First-principles data

DFT (r2SCAN) predicts that NaGaS2 [I-42d] has a Ga–S nearest-neighbor distance of 2.28 Å and a Na–S nearest-neighbor distance of 2.78 Å. DFT (r2SCAN) gives KLi₂AsS₄ [I4̄2m, no. 121] an As–S nearest-neighbor distance of 2.17 Å, a Li–S nearest-neighbor distance of 2.53 Å and a K–S nearest-neighbor distance of 3.14 Å. r2SCAN+U predicts that TiTaO₄ [Cmmm, no. 65] has a Ta–O nearest-neighbor distance of 1.97 Å and a Ti–O nearest-neighbor distance of 2.02 Å. r2SCAN+rVV10 gives AgRhBr₄ [C2/m, no. 12] a Rh–Br nearest-neighbor distance of 2.50 Å and an Ag–Br nearest-neighbor distance of 2.82 Å. r2SCAN+U gives TbMn₂O₅ [Pbam, no. 55] a Mn–O nearest-neighbor distance of 1.87 Å and a Tb–O nearest-neighbor distance of 2.33 Å. DFT (r2SCAN) predicts that V₁₂RhAl₃ [Pmmm, no. 47] has a V–V nearest-neighbor distance of 2.27 Å, a V–Rh nearest-neighbor distance of 2.63 Å and a V–Al nearest-neighbor distance of 2.64 Å. r2SCAN+rVV10 predicts that Na2Pa2ZrSe6 [C2/m] has a Zr–Se nearest-neighbor distance of 2.77 Å, a Pa–Se nearest-neighbor distance of 2.85 Å and a Na–Se nearest-neighbor distance of 2.93 Å. DFT (r2SCAN) predicts that CaHfIr₂ [P4/mmm, no. 123] has a Hf–Ir nearest-neighbor distance of 2.75 Å and a Ca–Ir nearest-neighbor distance of 3.05 Å. DFT (r2SCAN) predicts that Na2SrSnS4 [R3c] has a Sn–S nearest-neighbor distance of 2.38 Å, a Na–S nearest-neighbor distance of 2.84 Å and a Sr–S nearest-neighbor distance of 3.00 Å. DFT (r2SCAN) gives ZrMoFe [Amm2] a Mo–Fe nearest-neighbor distance of 2.53 Å, a Fe–Fe nearest-neighbor distance of 2.56 Å, a Mo–Mo nearest-neighbor distance of 2.58 Å and a Zr–Fe nearest-neighbor distance of 2.96 Å. r2SCAN+rVV10 predicts that Na₂LiScBr₆ [R3, no. 146] has a Sc–Br nearest-neighbor distance of 2.64 Å, a Li–Br nearest-neighbor distance of 2.66 Å and a Na–Br nearest-neighbor distance of 2.87 Å. DFT (r2SCAN) predicts that Y2Pd3Ag2 [C2/m] has a Pd–Ag nearest-neighbor distance of 2.76 Å, a Pd–Pd nearest-neighbor distance of 2.78 Å and an Y–Pd nearest-neighbor distance of 2.84 Å. r2SCAN+rVV10 gives ThTeS [Pnma, no. 62] a Th–S nearest-neighbor distance of 2.85 Å and a Th–Te nearest-neighbor distance of 3.27 Å. DFT (r2SCAN) predicts that Na2Sr3PbO6 [C2/m] has a Pb–O nearest-neighbor distance of 2.26 Å, a Sr–O nearest-neighbor distance of 2.45 Å and a Na–O nearest-neighbor distance of 2.50 Å. r2SCAN+rVV10 predicts that MnN2Se2 [C2/m] has a N–N nearest-neighbor distance of 1.09 Å and a Mn–Se nearest-neighbor distance of 2.48 Å. DFT (r2SCAN) predicts that Mg₂ScHf₃N₆ [C2/m, no. 12] has a Hf–N nearest-neighbor distance of 2.20 Å, a Mg–N nearest-neighbor distance of 2.25 Å and a Sc–N nearest-neighbor distance of 2.26 Å. r2SCAN+rVV10 predicts that Al₂Te₂BrCl [Cm, no. 8] has an Al–Cl nearest-neighbor distance of 2.11 Å, an Al–Br nearest-neighbor distance of 2.27 Å and an Al–Te nearest-neighbor distance of 2.65 Å. DFT (r2SCAN) predicts that MgZr₄In [Cmmm, no. 65] has a Mg–In nearest-neighbor distance of 3.09 Å and a Zr–Zr nearest-neighbor distance of 3.09 Å. DFT (r2SCAN) gives Ca4MgIn3 [R-3m] a Ca–In nearest-neighbor distance of 3.27 Å and a Ca–Mg nearest-neighbor distance of 3.36 Å. DFT (r2SCAN) gives TbFe₂B₂ [I4/mmm, no. 139] a Fe–B nearest-neighbor distance of 2.06 Å and a Tb–B nearest-neighbor distance of 2.83 Å. DFT (r2SCAN) gives La₃Sc₂ [R3̄m, no. 166] a La–Sc nearest-neighbor distance of 3.46 Å. DFT (r2SCAN) gives Ce₃Cm₅N₈ [R3̄m, no. 166] a Ce–N nearest-neighbor distance of 2.51 Å and a shortest Cm–N bond length of 2.53 Å. r2SCAN+rVV10 predicts that C₉H₄S₄ [C2/c, no. 15] has a C–H nearest-neighbor distance of 1.08 Å, a C–C nearest-neighbor distance of 1.37 Å and a C–S nearest-neighbor distance of 1.65 Å. DFT (r2SCAN) gives Mg₂RhPt [P4/mmm, no. 123] a Mg–Pt nearest-neighbor distance of 2.69 Å and a Mg–Rh nearest-neighbor distance of 2.69 Å.